PET-OMat-S (machine-learned potential) run on Mn1 Nb5 (P4/mmm), +2% uniaxial strain along [100], other dimensions held finished: strain energy per atom = 5.706 meV atom⁻¹, axial stress under uniaxial loading (tensile positive) = 5.257 GPa
r2SCAN+rVV10 run on Li2BaSiO4 (barium lithium orthosilicate) (I-42m), -2% biaxial strain in the (100) plane finished: strain energy per atom = 5.058 meV atom⁻¹, direction-averaged in-plane stress σip (positive for tension) = -3.180 GPa
MACE-MPA-0 (machine-learned potential) run on N1 Ni8 (Fm-3m), +1.5% uniaxial strain along [001], other dimensions held finished: strain energy per atom = 2.106 meV atom⁻¹, axial stress under uniaxial loading (tensile positive) = 4.247 GPa
DFT (PBEsol) run on α-caesium lead chloride, -3% biaxial strain in the (001) plane finished: strain energy per atom = 15.84 meV atom⁻¹, direction-averaged in-plane stress σip (positive for tension) = -2.397 GPa